First-principles data

tetragonal ZrTiAgCu (P4mm) was studied in RPA@r2SCAN, where its energy of mixing from Ti2AgCu and Zr2AgCu in the P4mm structure equals 10.81 meV/atom.